First-principles data

- Cs2PSe5 in P-1, (001) surface, ending in Se over Cs, from the bulk band edges: HSE06 EA 2.4 eV
- Sr2CoTaO6 in Fm-3m, (110) face, terminated by half a plane of O, with Sr2CoTaO2 beneath, from the bulk band edges: r²SCAN+U EA 4.0 eV
- Ba4ZrO6 in R-3c, (10-11) face, O-terminated, with 2 Ba beneath, from the bulk band edges: r2SCAN EA -0.3 eV
- Ca3Al2As4 in C2/c, (001) face, terminated by half a plane of Ca, with Al beneath, from the bulk band edges: r2SCAN EA 2.4 eV
- Mg2VN3 in C2/c, (111) face, N-terminated, with Mg2VN2 beneath, from the bulk band edges: HSE06 EA 2.8 eV
- Mg2Sn3O8 in P6_3mc, (21-30) face, O-terminated, with half a plane of O and Sn2O2 beneath, from the bulk band edges: r2SCAN EA 4.0 eV
- Sr3Lu2O6 in I4/mmm, (103) surface, ending in Sr over 2 O, from the bulk band edges: r2SCAN EA 0.1 eV
- Cu4SiP8 in I4_1/a, (110) face, Cu-terminated, with P, Cu and P beneath, from the bulk band edges: HSE06 EA 3.8 eV
- Ag2GaBS4 in I-4, (101) surface, ending in S over B, from the bulk band edges: HSE06 EA 3.8 eV
- stannite Cu2CdGeSe4, (101) face, terminated by half a plane of Cd, with Se beneath, from the bulk band edges: HSE06 EA 4.5 eV
- LiTbO2 in Pnma, (001) face, Li-terminated, with half a plane of O, O and Tb beneath, from the bulk band edges: r2SCAN (remark: 4f levels left out) EA 0.0 eV
- La6IrO12 in R-3, (10-11) face, O-terminated, with LaO beneath, from the bulk band edges: HSE06 EA 3.7 eV